| compound | symmetry | system | functional | remark | result | experiment |
|---|---|---|---|---|---|---|
| Ir(111) with no preadsorbed species | - | band of the antisymmetric deformation of CH3 bonded to Si (6 modes per cell) at the reacting site after the step SiHMe3 → SiMe3* + H*, 1.0 nm² surface cell | DFT-PBEsol | such values missed their lab check in r2SCAN+rVV10; the product may have lower forms | intensity-weighted band centre (harmonic) 1360 1/cm | - |
| LaF3 (0001) surface | - | ligand transfer F* + Al(C2H5)3 → C2H5* + AlF(C2H5)2, which hands C2H5 to a top La atom (originally bonded to 9 F), 1.33 nm² supercell | transition-state theory on rev-vdW-DF2//r2SCAN+rVV10 | r2SCAN+rVV10 missed its lab check on barriers; a higher saddle may lie on the way; a lower path may exist; the products lie above the transition state | log10 of the rate constant (s⁻¹) from the adsorbed state at 150 °C -5.7; log10 of the rate constant (s⁻¹) from the adsorbed state at 250 °C -2.2; log10 of the rate constant (s⁻¹) from the adsorbed state at 350 °C 0.1 | - |
| hydroxyl-covered monoclinic ZrO2(-111) with a bridging OH density of 4.5 × 10¹⁴ cm⁻² | - | surface Zr atom (bonded to 6 O, and to N of the adsorbate; 1.1 Å below the adsorbate-free surface's top heavy atom) beside intact adsorbed Hf(NMe2)4, 0.75 nm⁻² coverage | r2SCAN ΔSCF on r2SCAN+rVV10 geometries | its lab check passed, but had no case like this; a bond of the surface opens; less sure for a transition metal in a compound | Zr 3d5/2 core-level shift with respect to the substrate line 0.23 eV; initial-state part of BE(Zr 3d5/2) − BE(substrate Zr 3d5/2) 0.32 eV; Zr 3d5/2 XPS shift due to final-state effects, measured from the substrate's own peak -0.09 eV | - |
| amorphous In-Ga-Zn-O (In:Ga:Zn = 1:4:1) | - | O atom (bonded to 3 Ga; 2.71 Å from the defect) at interstitial H (charge +1; as a hydroxyl; nearest metals Ga at 2.3 Å, In at 2.5 Å, In at 2.5 Å, Ga at 2.6 Å and Ga at 2.8 Å) | DFT-r2SCAN | such values missed their lab check; a learned potential made the glass | C_Q(¹⁷O) 6.19 MHz; electric-field-gradient (EFG) asymmetry η 0.25 | - |
| the reaction SiI2CH2CHCH2* → SiICH2CHCH2* + I* on Co/Si-terminated CoSi2(110) | - | - | rev-vdW-DF2 | this method missed its lab check | activation barrier relative to the adsorbed reactant 0.08 eV | - |
| SiH2I2* → SiHI2* + H* on O-precovered, Si-terminated tetragonal WSi2(112) (12.9 O/nm²) | - | supercell area of 1.24 nm² | optB88-vdW//rev-vdW-DF2 | the same calculation in rev-vdW-DF2 missed its lab check on clean surfaces' barriers; the surface itself rearranges; may include a further rebuilding of the surface; it binds differently on the clean surface | ΔETS relative to the clean surface (gas-phase reference for both) 0.85 eV | - |
| 4H-SiC | P6_3mc, No. 186 | Pt on the Si site, 4H polytype, charge 0, spin 1, on the hexagonal site of Si, about Cs symmetry, nucleus: C with 4 Si at 1.88 to 1.89 Å, 4.76 Å from the atom with the most spin | r2SCAN on HSE06 geometries | the ground state is unsure; in a test radical the isotropic part was over 25% off the all-electron value | isotropic ¹³C hyperfine coupling constant 9.04 MHz; ¹³C anisotropic hyperfine parameter b (A∥ = a + 2b) 1.36 MHz | - |
| gaseous Hf(NMe2)3(SMe) | - | name: tris(dimethylamido)(methanethiolato)hafnium | ωB97M-V without VV10//ωB97X-D3(BJ) | not checked against measurements | mean static electronic polarizability ⟨α⟩ 27.1 Å^3 | - |
| aqueous oxidation of the Ge-Si bond in GeH(SiH3)2-SiH3, a cluster model of SiGe, by peracetic acid with HF | - | microsolvated by 3 additional waters, 1 M etchant with its components preassociated, oxidation in a single step | ωB97M-V/SMD//B3LYP-D4 | this method missed its lab check; the change with temperature is unreliable; ωB97M-V's barriers for Ge and SiGe are far above those from measured etch rates | free energy of activation ΔG_act (80 °C, max. rise from reactants or any prior minimum) 128.9 kJ mol⁻¹; log₁₀(k_TST/s⁻¹) per bond (80 °C, [preassociated etchant] = 1 M) -6.2 | - |
| SiO2(101) (α-cristobalite, 4.9 single silanols/nm²) | - | band of the O-H stretch of hydrogen-bonded OH bonded to Si (the higher in wavenumber of 2 such; one mode per cell) at the reacting site after the step O-H* + SiMe3(NEt2) → O-SiMe2(NEt2)* + CH4, 1.6 nm² surface cell | DFT-PBEsol | such values missed their lab check in r2SCAN+rVV10; the product may have lower forms | harmonic wavenumber 3297 1/cm | - |
| reaction Ni(tmeda)Cl2* → NiCl2* + tmeda* on Al/Ni-terminated NiAl(110) precovered with 7.3 CH3 per nm² | - | 1.64 nm² cell, tmeda: tetramethylethylenediamine | RPBE//rev-vdW-DF2 | DFT didn't follow the whole path; may be bound too weakly, as this method favours another spin; the reactant is unbound in this method, so this means little | activation barrier relative to the adsorbed reactant 0.85 eV | - |
| monoclinic HfO2 | - | pair made of Mg on the Hf site and Ti on the Hf site, q = -1, S = 1/2, approximately C1 symmetry | r2SCAN on HSE06 geometries | this charge is never the stable one | sum of Hf atomic spin populations -0.03 electrons; sum of Mg atomic spin populations 0.00 electrons; sum of O atomic spin populations 1.04 electrons; sum of Ti atomic spin populations 0.00 electrons | - |
| perovskite CaTiO3 with 1 Bi_Ca and 1 Na_Ca substitutions in 8 formula units | - | lowest in energy of the configurations tested, no applied stress, space group Pm, referred to pseudocubic axes a ≤ b ≤ c | DFT (LDA) | not checked against measurements; the perovskite cell's tilts and polarity may come from its cation order | avg. ∠M–X–M (X = anion linking MX₆ octahedra) 153.4 degrees; largest departure of a unit-cell angle from 90° 1.2 degrees | - |
| Ni(acac)2 adsorbed on Al-terminated Ni2Al3(10-11) | - | acac: acetylacetonate | detailed balance with unit sticking on optB88-vdW//rev-vdW-DF2 | the same calculation in rev-vdW-DF2 missed its lab check on binding energies | lg(k_des/s⁻¹) at T = 200 °C -42.2; lg(k_des/s⁻¹) at T = 300 °C -31.5; lg(k_des/s⁻¹) at T = 400 °C -24.0 | - |
| cubic ZnTe | - | B on the Zn site, +1 charge state, 1 × 10²⁰ defects per cm³, excluding phonon scattering by free carriers | HSE06 (partly with r2SCAN force constants) + T-matrix and Boltzmann transport | the same calculation in r2SCAN missed its lab check on dopants that give free carriers; the defect's scattering is probably a little low | lattice thermal conductivity κL at 200 K 20.1 W m⁻¹ K⁻¹; lattice thermal conductivity κL at 400 K 10.3 W m⁻¹ K⁻¹; lattice thermal conductivity κL at 600 K 6.56 W m⁻¹ K⁻¹ | - |
| a-GaZnO (Ga:Zn = 1:1) | - | Zn atom (neighbours O at 1.93, 1.98, 2.23 and 2.36 Å; H at 1.69 Å; nearest metal Zn at 2.74 Å; 1.69 Å from the defect) at interstitial H (charge -1; as H on metal; nearest metals Zn at 1.7 Å, Zn at 1.7 Å, Zn at 2.8 Å, Zn at 3.1 Å and Ga at 3.2 Å) | LAK on r2SCAN geometries | such values missed their lab check; a learned potential made the glass; usually not the lowest form at this charge | zinc-67 quadrupolar coupling C_Q 23.3 MHz; electric-field-gradient (EFG) asymmetry η 0.58 | - |
| bare wurtzite ZnO(10-10) | - | ordered monolayer of the thiol C12H10S (R-SH → RS* + H*, R = biphenyl-4-yl, H* on a surface anion), 2.39 molecules per nm², 2 per cell | rev-vdW-DF2 | this kind of calculation missed its lab check; such changes were mostly too negative | ΔΦ (vacuum level shift, no band bending) -0.69 eV | - |
| diamond cubic Si | Fd-3m | N on Si's site next to Zn on Si's site, net spin 1 μB at charge 0 and 0 μB at charge -1 | HISS | such values missed their lab check | vertical optical emission energy, conduction band to defect, charge 0 before capture 0.85 eV; vertical absorption energy for exciting an electron from the defect at charge -1 to the conduction band 1.23 eV; vertical transition energy for radiative hole capture, initial charge state -1 0.20 eV; vertical hole photoionization energy of the defect in charge state 0 0.57 eV | - |
| zinc blende InP | - | Ge on the P site, total magnetization (μB): 1 for q = 0, 0 for q = -1 | HISS | this method missed its lab check | (0/-) thermodynamic transition level above the valence band edge 0.38 eV; (0/-) thermodynamic transition level below the conduction band edge 1.35 eV | InP (F-43m): defect level above the valence band 210 meV (for Ge, acceptor, P site) |
| a regular Si-O bond near the interface of HfO2/SiO2 on Si0.75Ge0.25(001) strained to Si | - | 1.7 Å into the amorphous SiO2 from interface 1, the upper (001) face of Si0.75Ge0.25 against SiO2, total charge 0, reaction: among the atoms of Si-O + H2, a step that breaks Hf-H and H-H and forms O-H and Si-H | HISS | one path at one site in one model; a more direct path may be much lower; not checked against measurements | energy at the top of the minimum-energy path relative to the unreacted neutral site and isolated H2 2.84 eV | - |
| otherwise clean Si0.5Ge0.5(001)(2×1) of an unrelaxed epilayer lattice-locked to silicon, −2.0% biaxial strain | - | reaction GaCH3* → Ga* + CH3* (decomposition of an adsorbed fragment; the group's CH3 moves to a surface Ge atom that is bonded to its site) bridging neighbouring atoms of two dimers in one row (Si and Si), 2.36 nm² supercell | r2SCAN+rVV10 | not checked against measurements; one random arrangement of the alloy; the reference surface relaxed to a lower form | reaction energy -0.54 eV | - |
| (111) facet of In2O3 in the bixbyite structure, hydroxylated to 3.4 bridging OH per nm² | - | C atom (in C4H10Ga; bonded to 2 H, C and Ga; C-C 1.53 Å, C-Ga 1.98 Å) of the adsorbed product of the step O-H* + GaEt3 → O-GaEt2* + C2H6, 0.56 nm⁻² coverage | r2SCAN+rVV10 | the product may have lower forms | minimum C–H bond length 1.09 angstrom; d_max(C–H) 1.10 angstrom; z − z(top heavy atom of the adsorbate-free surface) 2.4 angstrom | - |
| ZrSSe (S-Zr-Se from the bottom) on ZrS2 bilayer in AbC BcA stacking | - | atomic planes listed from the bottom, A/B/C for anions, layers strained to share one in-plane unit cell | HSE06 on r2SCAN+rVV10 geometries | not checked against measurements | computed energy gap 1.19 eV | - |
| Al(hfac)Cl adsorbed on Al/Cu-terminated θ-CuAl2(101) | - | hfac: hexafluoroacetylacetonate | rev-vdW-DF2 | - | Bader net charge Q_ads -1.19 e; work-function difference between the surface with and without the adsorbate, one adsorbate per 1.88 nm² 0.46 eV; maximum harmonic vibrational wavenumber of the adsorbate 3101 1/cm | - |
| amorphous In-Ga oxide (In:Ga = 2:1) | - | O atom (bonded to 3 In and 1 Ga; 3.58 Å from the defect) at interstitial H (charge -1; as a hydroxyl; nearest metals Ga at 2.3 Å, In at 2.4 Å, In at 2.5 Å, In at 2.7 Å and In at 2.8 Å) | DFT-r2SCAN | such values missed their lab check; a learned potential made the glass; it may ionize in a larger cell; metals trap two of the electrons, and in HSE06 such forms are almost never as stable as charge +1 | C_Q(¹⁷O) 2.96 MHz; electric-field-gradient (EFG) asymmetry η 0.55 | - |
| β-Ga2O3 | C2/m, No. 12 | pair made of S on the O site and a missing Ga atom, Ga site with 4 O neighbours at a mean 1.84 Å and O site with 3 Ga neighbours at a mean 1.87 Å, magnetic moment 1 μ_B at q = +2 and 0 μ_B at q = +1, metastable configuration at q = +1 | DFT-r2SCAN | it has rearranged away from the named sites; one charge is never the lowest (negative U); the same atoms are lower as another defect; from an extrapolated curve; such barriers missed their lab check, and real ones can be far lower | classical activation energy for electron capture at charge +2, from the CC diagram 0.03 eV; Marcus barrier for electron capture in charge state +2 0.03 eV | - |
| isolated Hf⁰–Hg⁰ atom pair | - | lowest state found, classical two-body scattering using the repulsive portion of V(R), COM collision energy | scalar-relativistic CCSD(T) | not checked against measurements | transport cross-section σtr at E = 100 eV 5.66 Å²; transport cross-section σtr at E = 300 eV 3.71 Å² | - |
| a-InZnO (In:Zn = 1:2) | - | Zn atom (bonded to 5 O; to 4 O without the defect; 2.55 Å from the defect) at an O vacancy (charge 0; the missing O was bonded to 2 In and 2 Zn; nearest metals In at 1.8 Å, Zn at 1.8 Å, Zn at 2.5 Å, In at 2.7 Å and Zn at 3.1 Å) | DFT-r2SCAN | such values missed their lab check; a learned potential made the glass | zinc-67 quadrupolar coupling C_Q -25.2 MHz; electric-field-gradient (EFG) asymmetry η 0.79 | - |
| Rh | Fm-3m | adsorbed atomic N on the (111) surface, unreconstructed, with the B step (close-packed, with a triangular microfacet), on the vicinal (332) surface with terraces 12.3 Å wide, one N per 8.0 Å of step, with N at the step, bonded to 1 Rh of the step's edge, 1 Rh of the terrace and 2 Rh of the step's foot | DFT-PBEsol | not checked against measurements | energy relative to the most stable terrace site 0.21 eV | - |
| SH-treated Ga dangling bond (N3 back-bonded) near the SiO2/Al0.25Ga0.75N interface on the polar faces | - | 0.6 Å inside Al0.25Ga0.75N from interface 1, where its (0001) metal face meets SiO2 | DFT-HSE06 | one site in one model; the site was built around H, so may be tight; a lower structure may be missing; the passivant also bonds to other atoms; a nearby site is lower; a lower state of another sort isn't counted; its depth differs with its charge; not checked against measurements | SH-radical binding energy (bound if >0), q = 0 before and after binding 2.55 eV; SH binding energy vs. the free radical, positive when bound, EF at Al0.25Ga0.75N mid-gap 1.33 eV; SH binding energy (positive = bound), free-radical reference, Fermi level at the bottom of the Al0.25Ga0.75N conduction band 2.55 eV | - |
| 2H-MoSe2 (P63/mmc) with Br on 1% of the Se sites (3.2×10²⁰ cm⁻³) | - | bulk layered crystal, periodic array of neutral dopants, at the undoped r2SCAN+rVV10 lattice, no spin-orbit coupling | TASK on r2SCAN+rVV10 geometries | not checked against measurements; its carriers are neither clearly free nor bound | magnetic moment per impurity atom 0.96 Bohr magnetons; local magnetic moment of Br 0.03 Bohr magnetons; spin magnetic moment on the atoms coordinating Br 0.92 Bohr magnetons | - |
| AlN(10-10) with OH and H coadsorbed one per site on all first-layer Al and N atoms respectively | - | gain peak (mostly the antisymmetric deformation of CH3 bonded to N) in the infrared difference spectrum (after less before, reacting groups only, field normal to the surface, 20 cm-1 line width) of the step O-H* + Hf(NMe2)4 → O-Hf(NMe2)3* + HNMe2, 0.9 nm² surface cell | r2SCAN+rVV10 | not checked against measurements; noisy force constants; the product may have lower forms | infrared intensity per cell of a single line as high as the gain peak 5.8 km/mol | - |